Calculations on the formation of Hhfac* and NH2* from hfac* and NH3* on Rh(100) (Hhfac: hexafluoroacetylacetone (enol), hfac: hexafluoroacetylacetonate) with harmonic transition-state theory on rev-vdW-DF2 (remark: this method missed its lab check on barriers; a lower minimum lies just before the saddle) yield a common logarithm of the rate constant of the forward reaction in s⁻¹ per site, at 200 °C and unit coverages of 4.5, a common logarithm of the rate constant of the forward reaction in s⁻¹ per site, at 300 °C and unit coverages of 5.6 and a common logarithm of the rate constant of the forward reaction in s⁻¹ per site, at 400 °C and unit coverages of 6.4. With harmonic transition-state theory on r2SCAN+rVV10//rev-vdW-DF2, we obtain for the decomposition of surface-bound CH3OH to surface-bound CH2OH and H on Ru(10-15) with 8.9 coadsorbed CO per nm² (A = 1.35 nm²) (remark: the same calculation in rev-vdW-DF2 missed its lab check on clean surfaces' barriers; the barrier may be too high, as the path starts above the reactants' lowest state; the layer rearranges into a higher form than its reference, and a lower one may exist; the search may have missed a lower arrangement of the layer) a log10(kf/s⁻¹) at 200 °C of 6.5, a log10(kf/s⁻¹) at 300 °C of 7.5, a log10(kf/s⁻¹) at 400 °C of 8.3 and a log10 of the reverse rate constant in s⁻¹ at 300 °C, per site at unit coverages of 7.3. Calculations on the decomposition of surface-bound MoCl5 to surface-bound MoCl4 and Cl on Mo(321) with 7.2 coadsorbed CH3 per nm² (A = 1.11 nm²) with harmonic transition-state theory on optB88-vdW//rev-vdW-DF2 (remark: the same calculation in rev-vdW-DF2 missed its lab check on clean surfaces' barriers; the layer rearranges into a higher form than its reference, and a lower one may exist; the search may have missed a lower arrangement of the layer; may be too fast, as any rise to the separated fragments isn't counted) yield a log10(kf/s⁻¹) at 200 °C of 10.3, a log10(kf/s⁻¹) at 300 °C of 10.7, a log10(kf/s⁻¹) at 400 °C of 11.0 and a log10(reaction probability per collision from the gas) at 300 °C, site blocking by the layer ignored of 0.0. With harmonic transition-state theory on rev-vdW-DF2, we obtain for H loss from cyclo[CCCHCH(O)CHCH]* to the surface, giving cyclo[CCCHCCH(O)CH]* + H*, on Ir(100) (remark: this method missed its lab check on barriers) a log10(kf/s⁻¹) at 200 °C of 0.1, a log10(kf/s⁻¹) at 300 °C of 2.4, a log10(kf/s⁻¹) at 400 °C of 4.1 and a log10 of the reverse rate constant in s⁻¹ at 300 °C, per site at unit coverages of 9.0.